formula	space group	method	result
Sr₂GaTaO₆ (strontium gallium tantalate)	I4/m	mBJ	calculated Eg^dir 5.240 eV
VPb₂AlO₆	Amm2	LDA	calculated Eg^dir 1.126 eV
Hf₂Si₂SeS	P4mm	rev-vdW-DF2	ΔHf -1.14 eV atom⁻¹
Cd2SnO4	Fd-3m	MACE-MPA-0 (machine-learned potential)	relative total energy (Imma phase taken as zero) 104.1 meV atom⁻¹